Simulation summary

## interstitial F in the Pt(111) subsurface, the most weakly bound atom of an adsorbed layer of 4.2 F atoms/nm² (2 per cell), with the others left on the surface, most stable site up to 2.15 Å deep
r²SCAN+rVV10 on rescaled rev-vdW-DF2 geometries results
remark: the same calculation in rev-vdW-DF2 missed its lab check on pure metals; metastable, as a structure with a displaced host atom lies lower
energy relative to F on the surface: 2.65 eV